At the RPBE level, CoCu in P-6m2 shows a density of states within about 0.2 eV of the Fermi level of 0.950 states/eV per atom, a mean Fermi velocity of 3.322 10⁵ m/s, a spin polarisation near the Fermi level of -65.70 % and a largest spin moment on one atom of 1.651 μB.

At the LDA level, In3NPAs in P3m1 shows a density of states within about 0.4 eV of the Fermi level of 0.113 states/eV per atom.

At the PBEsol+D3(BJ) level, ZnSiO3 in C2/m (remark: doubtful) shows a hole mass (harmonic mean over directions) of 1.161 m_e.

According to PBEsol, aluminum on the zinc site (Al_Zn) in CsCl-type LaZn in Pm-3m (1 in 16) has a density of states within about 0.4 eV of the Fermi level of 0.912 states/eV per atom.